Formula, Case, Functional, Remark, Result
gaseous Zn(OMe), name: methoxozinc, ωB97M-V//ωB97X-D3(BJ), the ion is at best metastable, change in the cation's energy on relaxing from the neutral's geometry -0.09 eV
gaseous GaMe(iBu), name: isobutyl(methyl)gallium, ωB97M-V//ωB97X-D3(BJ), -, change in the cation's energy on relaxing from the neutral's geometry -1.15 eV; change in the anion's energy on relaxing from the neutral's geometry -0.45 eV
gaseous BH2(vinyl), name: vinylborane, ωB97M-V//ωB97X-D3(BJ), -, change in the cation's energy on relaxing from the neutral's geometry -0.89 eV; change in the anion's energy on relaxing from the neutral's geometry -0.11 eV
gaseous GaH(OMe)2, name: hydridodimethoxogallium, ωB97M-V//ωB97X-D3(BJ), -, change in the cation's energy on relaxing from the neutral's geometry (the cation is rearranged) -1.16 eV
gaseous iPr-fmd, "name: the neutral radical of the N,N'-diisopropylformamidinato ligand", ωB97M-V//ωB97X-D3(BJ), -, change in the cation's energy on relaxing from the neutral's geometry (the cation is rearranged) -3.35 eV; change in the anion's energy on relaxing from the neutral's geometry -0.12 eV
gaseous HfCp2(OH)2, name: bis(cyclopentadienyl)dihydroxohafnium, ωB97M-V//ωB97X-D3(BJ), -, change in the cation's energy on relaxing from the neutral's geometry -0.55 eV
gaseous BF2(OH), name: difluoro(hydroxy)borane, ωB97M-V//ωB97X-D3(BJ), -, change in the cation's energy on relaxing from the neutral's geometry -0.89 eV
gaseous TiClBr2, name: dibromochlorotitanium, ωB97M-V//ωB97X-D3(BJ), -, change in the cation's energy on relaxing from the neutral's geometry -0.27 eV; change in the anion's energy on relaxing from the neutral's geometry -0.43 eV
gaseous SnH2, name: tin dihydride, ωB97M-V//ωB97X-D3(BJ), -, change in the cation's energy on relaxing from the neutral's geometry (the cation is in loosely held pieces) -1.09 eV; change in the anion's energy on relaxing from the neutral's geometry -0.01 eV
gaseous Ir(iPr-amd), "name: (N,N'-diisopropylacetamidinato)iridium", ωB97M-V//ωB97X-D3(BJ), -, change in the cation's energy on relaxing from the neutral's geometry -0.17 eV
gaseous GaF(OH), name: fluoro(hydroxo)gallium, ωB97M-V//ωB97X-D3(BJ), -, change in the cation's energy on relaxing from the neutral's geometry -1.14 eV; change in the anion's energy on relaxing from the neutral's geometry -0.51 eV
gaseous In(SiH3), name: (silyl)indium, ωB97M-V//ωB97X-D3(BJ), -, change in the cation's energy on relaxing from the neutral's geometry -0.30 eV; change in the anion's energy on relaxing from the neutral's geometry -0.06 eV
gaseous GeMe2(iPr), name: isopropyldimethylgermanium, ωB97M-V//ωB97X-D3(BJ), -, change in the cation's energy on relaxing from the neutral's geometry -0.94 eV; change in the anion's energy on relaxing from the neutral's geometry -0.70 eV
gaseous TiF4(NMe3), name: tetrafluoro(trimethylamine)titanium, ωB97M-V//ωB97X-D3(BJ), -, change in the cation's energy on relaxing from the neutral's geometry (the cation is in loosely held pieces) -1.99 eV; change in the anion's energy on relaxing from the neutral's geometry -0.85 eV
gaseous La(SH)3, name: tris(sulfanyl)lanthanum, ωB97M-V//ωB97X-D3(BJ), -, change in the cation's energy on relaxing from the neutral's geometry -1.18 eV; change in the anion's energy on relaxing from the neutral's geometry -0.19 eV
gaseous SnF4, name: tin tetrafluoride, ωB97M-V//ωB97X-D3(BJ), -, change in the cation's energy on relaxing from the neutral's geometry -1.30 eV; change in the anion's energy on relaxing from the neutral's geometry -0.96 eV
gaseous GeEt, name: ethylgermanium, ωB97M-V//ωB97X-D3(BJ), -, change in the cation's energy on relaxing from the neutral's geometry -0.14 eV; change in the anion's energy on relaxing from the neutral's geometry -0.05 eV
gaseous PtBr3, name: platinum tribromide, ωB97M-V//ωB97X-D3(BJ), -, change in the cation's energy on relaxing from the neutral's geometry -0.26 eV; change in the anion's energy on relaxing from the neutral's geometry -0.14 eV
gaseous Cr(acac)2, name: bis(acetylacetonato)chromium, ωB97M-V//ωB97X-D3(BJ), -, change in the cation's energy on relaxing from the neutral's geometry -0.91 eV
gaseous PtH2, name: platinum dihydride, ωB97M-V//ωB97X-D3(BJ), -, change in the cation's energy on relaxing from the neutral's geometry -0.01 eV; change in the anion's energy on relaxing from the neutral's geometry -0.51 eV
gaseous PH(OH), name: hydrido(hydroxo)phosphorus, ωB97M-V//ωB97X-D3(BJ), -, change in the cation's energy on relaxing from the neutral's geometry -0.19 eV; change in the anion's energy on relaxing from the neutral's geometry -0.31 eV
gaseous AuMe(CO), name: carbonyl(methyl)gold, ωB97M-V//ωB97X-D3(BJ), -, change in the cation's energy on relaxing from the neutral's geometry -0.25 eV
gaseous ZrF4(PMe3), name: tetrafluoro(trimethylphosphine)zirconium, ωB97M-V//ωB97X-D3(BJ), -, change in the cation's energy on relaxing from the neutral's geometry -1.39 eV
gaseous BMe2(NHtBu), name: (tert-butylamino)dimethylborane, ωB97M-V//ωB97X-D3(BJ), -, change in the cation's energy on relaxing from the neutral's geometry -0.59 eV